DFT results

crystal; symmetry; system; functional; remark; result
Mo3VS4Te4; Imm2, orthorhombic; -; HSE06 hybrid DFT; -; density of states within about 0.4 eV of the Fermi level 0.293 states/eV per atom
Sn4BiAsP; P21/m, monoclinic; -; HSE06 hybrid DFT; -; density of states within about 0.4 eV of the Fermi level 0.330 states/eV per atom
Cu4Ag2Al9; C2, monoclinic; -; r2SCAN meta-GGA; -; "density of states within about 0.4 eV of the Fermi level 0.298 states/eV per atom; energy of mixing from Ag2Al3 and Cu2Al3 in the Immm structure 19.80 meV/atom"
K2Mo3As3; P-6m2, hexagonal; neutral As(Mo) center (site 1 of 2), 32-atom host supercell; DFT (PBEsol); -; density of states within about 0.4 eV of the Fermi level 0.520 states/eV per atom
Hf2Si; I4/mcm, tetragonal; -; r2SCAN meta-GGA; -; density of states within about 0.4 eV of the Fermi level 0.410 states/eV per atom
La6Pt4NiAuIn6; P-62m; -; WC; -; density of states within about 0.4 eV of the Fermi level 0.658 states/eV per atom
rutile IrO2; -; Ti(Ir) center, substitution level 1/8; HSE06 hybrid DFT; -; density of states within about 0.4 eV of the Fermi level 0.309 states/eV per atom
Mg4Ga2N; I41/amd, tetragonal; -; HSE12; -; density of states within about 0.4 eV of the Fermi level 0.114 states/eV per atom
CaAg5F8; I-4, tetragonal; Au(Ag) center (4-fold site), substitution level 1/10; HSE06 hybrid DFT; doubtful: the cell isn't fully relaxed; density of states within about 0.4 eV of the Fermi level 0.000 states/eV per atom
MoCo6Al; P-6m2, hexagonal; neutral V(Co) center (site 2 of 2), 24-atom host supercell; r2SCAN meta-GGA; -; "density of states within about 0.4 eV of the Fermi level 0.947 states/eV per atom; spin polarisation near the Fermi level -41.80 %; net spin moment of the cell 19.58 μB; largest spin moment on one atom 1.631 μB"
Cu3BiO4; Pm-3n; -; SOGGA11; -; density of states within about 0.4 eV of the Fermi level 0.448 states/eV per atom
LaPtNi2; C2/m, monoclinic; -; r²SCAN+rVV10; -; density of states within about 0.4 eV of the Fermi level 0.808 states/eV per atom